Simulation summary

| Formula | Symmetry | Theory | Eb^BSE (lowest singlet exciton) [eV] | Energy of the first bright exciton relative to the lowest singlet exciton [meV] | Energy of the first non-dark singlet exciton relative to the lowest singlet [meV] | Total oscillator strength f_tot of the first bright exciton [per nm³] | First bright exciton's oscillator strength in its most strongly absorbed polarisation [per nm³] | Exciton singlet–triplet splitting [meV] |
|---|---|---|---|---|---|---|---|---|
| BeSn(BO3)F | #143 | the Bethe-Salpeter equation (on r2SCAN's bands) | 0.906 | 0.000 | 0.000 | 5.97 | 9.0 | 968.8 |